First-principles data

SrBi2Ta2O9(100) (Cmc21) with an AlInP2(001) (P-4m2) [zincblende (100)] overlayer by r²SCAN+rVV10 -> minimum interfacial distance 2.15 Å, dipole potential step across the interface -1.34 eV
HfSe3(10-1) (P21/m) with a BaAg5(11-21) (P6/mmm) overlayer by r²SCAN+rVV10 -> minimum interfacial distance 2.51 Å, dipole potential step across the interface -2.05 eV
NiF2(110) (P42/mnm) with a MoP2(010) (Cmc21) overlayer by r²SCAN+rVV10 -> minimum interfacial distance 2.80 Å, dipole potential step across the interface -0.633 eV
P213 CoSi(110) on Fm-3m BaF2(110) by r²SCAN+rVV10 -> minimum interfacial distance 1.80 Å, dipole potential step across the interface 2.72 eV
P63/mmc Cr2AlC(0001) on P-6m2 InSe(0001), fit 2 by r²SCAN+rVV10 -> minimum interfacial distance 2.38 Å, dipole potential step across the interface -0.557 eV
TiO2(101) (P42/mnm) with an IrO2(101) (P42/mnm) overlayer by r²SCAN+rVV10 -> minimum interfacial distance 1.97 Å, dipole potential step across the interface -0.308 eV
GaAs(100) (F-43m) with a CaGeN2(001) (I-42d) overlayer by r²SCAN+rVV10 -> minimum interfacial distance 1.99 Å, dipole potential step across the interface -1.90 eV
La2Hf2O7(110) (Fd-3m) with a Rh2P(110) (Fm-3m) overlayer by r²SCAN+rVV10 -> minimum interfacial distance 2.09 Å, dipole potential step across the interface 1.51 eV